Np<sub>3</sub>CmO<sub>8</sub> [R-3m, #166] by r2SCAN -> total magnetic moment 15 μB per formula unit, J<sub>s</sub> 1.09 T
MgNi2Ga2 [P-3m1] by r2SCAN -> width of the photon-energy range with hyperbolic dispersion 0.00 eV, absorptive part ε<sub>2</sub> of the interband dielectric function averaged from 800 to 2500 nm 18
GaMg<sub>23</sub>Y<sub>6</sub> [Fm-3m, #225] by r2SCAN -> reflectance at a wavelength of 450 nm 70 %, reflectance at a wavelength of 550 nm 68 %, reflectance at a wavelength of 633 nm 65 %, reflectance at a wavelength of 650 nm 64 %
Ni<sub>4</sub>TaB<sub>2</sub> [Cmmm, #65] by r2SCAN -> density of states at the Fermi level 0.71 per eV per atom
C<sub>20</sub>H<sub>28</sub>Cd<sub>3</sub>N<sub>2</sub>O<sub>20</sub> [P-1, #2] by r²SCAN + SOC -> magnitude of the valence-band spin splitting 0.00 meV, spin-splitting parameter α of the valence band 0.00 eV Å, spin splitting of the conduction band 0.00 meV, spin-splitting coefficient α for conduction electrons 0.00 eV Å
Ti<sub>2</sub>AlCs<sub>3</sub>O<sub>7</sub> [C2/c, #15] by r2SCAN -> ΔE<sub>f</sub> -2.9 eV atom⁻¹
PuCe<sub>3</sub>Li<sub>3</sub>Se<sub>8</sub> [R-3m, #166] by r²SCAN+rVV10 -> J<sub>s</sub> 0.21 T, spin polarization P at the Fermi energy 100 %
Ga<sub>2</sub>Ni<sub>3</sub>Sc [P6/mmm, #191] by r2SCAN -> interband imaginary permittivity ε″ at 0.5 eV 55, interband imaginary permittivity ε″ at 0.75 eV 51, interband imaginary permittivity ε″ at 1 eV 26, interband imaginary permittivity ε″ at 1.25 eV 22, interband imaginary permittivity ε″ at 1.5 eV 21, interband imaginary permittivity ε″ at 2 eV 12
Au<sub>2</sub>Mg<sub>5</sub>Sr [Immm, #71] by r2SCAN -> second-order elastic constant C<sub>44</sub> 15.6 GPa, second-order elastic constant C<sub>55</sub> 29.3 GPa, second-order elastic constant C<sub>66</sub> 33.3 GPa
CrZn12 [I4/mmm] by r2SCAN -> width of the photon-energy range with hyperbolic dispersion 0.00 eV, absorptive part ε<sub>2</sub> of the interband dielectric function averaged from 800 to 2500 nm 60
Zn<sub>6</sub>RuCa<sub>2</sub> [P-3m1, #164] by r2SCAN -> Drude plasma frequency 3.67 eV, rms electron group velocity at E<sub>F</sub> 4.88 ×10⁵ m/s, ρλ 19.0 ×10⁻¹⁶ Ω m², minimum plasma frequency 3.64 eV, maximum plasma frequency 3.72 eV, product of resistivity and electron mean free path along the most favourable axis 18.1 ×10⁻¹⁶ Ω m²
Zn<sub>3</sub>MgBa<sub>3</sub> [Cmcm, #63] by r2SCAN -> cell volume per atom 33 Å³/atom
Cr<sub>4</sub>MnCdSe<sub>8</sub> [F-43m, #216] by r2SCAN -> selenium 4p occupation number per atom 4.8, Se 4p-band center vs. VBM (occupied states) -2.97 eV
C<sub>6</sub>H<sub>20</sub>BGaO [P-1, #2] by r²SCAN+rVV10 -> boron 2p occupation number per atom 2.7, B 2p-band center vs. VBM (occupied states) -1.45 eV, carbon 2p occupation number per atom 3.3, C 2p-band center vs. VBM (occupied states) -3.39 eV, oxygen 2p occupation number per atom 4.4, O 2p-band center vs. VBM (occupied states) -3.75 eV
La<sub>4</sub>Ge<sub>5</sub>Si<sub>2</sub> [P2/m, #10] by r2SCAN -> lanthanum 5d occupation number per atom 2.2, barycentre of the filled part of the La 5d band referenced to the Fermi energy -2.44 eV, lanthanum 4f occupation number per atom 0.2, barycentre of the filled part of the La 4f band referenced to the Fermi energy -1.63 eV, germanium 4s occupation number per atom 1.4, barycentre of the filled part of the Ge 4s band referenced to the Fermi energy -8.37 eV
C<sub>16</sub>H<sub>22</sub>N<sub>4</sub>NiO<sub>10</sub>S<sub>2</sub> [P-1, #2] by r²SCAN+rVV10 -> minimum hydrogen–oxygen bond distance d<sub>min</sub> 0.97 Å, minimum nitrogen–hydrogen bond distance d<sub>min</sub> 1.02 Å, minimum hydrogen–carbon bond distance d<sub>min</sub> 1.08 Å, minimum nitrogen–carbon bond distance d<sub>min</sub> 1.32 Å, NN C–C separation 1.37 Å, minimum oxygen–sulfur bond distance d<sub>min</sub> 1.46 Å
Ni<sub>3</sub>Sc<sub>2</sub>B<sub>6</sub> [Cmmm, #65] by r2SCAN (remark: metallic, and in good metals electrons carry most of the heat) -> B/G ratio 1.43, longitudinal wave velocity 8.90 km s⁻¹, transverse sound velocity 5.35 km s⁻¹, Debye-averaged speed of sound 5.92 km s⁻¹, T<sub>Debye</sub> 830 K, minimum phonon thermal conductivity 2.4 W/(m K)
Ag<sub>2</sub>CaBaP<sub>2</sub> [P-3m1, #164] by r2SCAN -> electronic band gap at the r2SCAN level without SOC 0.26 eV
HfCr<sub>2</sub>Sr<sub>3</sub>O<sub>9</sub> [C2, #5] by r²SCAN+U -> largest spin magnetic moment in an atom-centered sphere 1.64 μB
C<sub>10</sub>H<sub>12</sub>O<sub>4</sub> [P-1, #2] by r²SCAN+rVV10 -> bulk modulus B 14 GPa
GaCo<sub>3</sub>Pr<sub>3</sub> [Cmcm, #63] by r2SCAN -> shear modulus G 17.8 GPa, Young's modulus (Y) 48.9 GPa, Poisson coefficient 0.38, mass density 7.44 g/cc, incompressibility K 66.9 GPa, universal anisotropy index A^U 0.61
ScPtSr<sub>2</sub>O<sub>6</sub> [Fm-3m, #225] by r2SCAN -> magnetic moment 0.1 μB/atom
La2NiSi3 [Fmmm] by r2SCAN -> reflectance at a wavelength of 450 nm 45 %, reflectance at a wavelength of 550 nm 46 %, reflectance at a wavelength of 633 nm 48 %, reflectance at a wavelength of 650 nm 48 %
Y4NSeS2 [P2/m] by r2SCAN -> average Bader volume of Y 15.1 Å³, average Bader volume of N 18.5 Å³, average Bader volume of Se 28.7 Å³, average Bader volume of S 27.4 Å³